According to r2SCAN, bismuth incorporated on the tin sublattice (BiSn) (next to 2 C) in SnSi₂CGe₂ (No. 8) (16.7% Bi) has an a-axis lattice constant of 16.59 angstrom, a b-axis length of 3.799 angstrom, a c lattice constant of 7.586 angstrom, an average nearest-neighbor distance at the 2-coordinate dopant site of 2.363 angstrom and a volume change per atom of 1.069 %.
At the LDA level, a sheet of WMoTe4 (Pmmn) (1 layer) shows an enthalpy of formation of -0.04 eV per atom.